* bare TiN(100), reaction Ru(tmm)(CO)3 → Ru(tmm)(CO)2* + CO* (Ru(tmm)(CO)3 = tricarbonyl(trimethylenemethane)ruthenium) at a full inhibitor layer of p-toluidine (bound by toluidine → C7H8N* + ½ H2; 5.6 per nm²), less one molecule per cell,, 1.78 nm² cell, gas at 10 Pa: transition-state theory on rev-vdW-DF2//r²SCAN+rVV10 (remark: not checked against measurements; from a constrained structure, not a true saddle; with estimated vibrations) log10 of the reaction probability per collision (250 °C) -51.7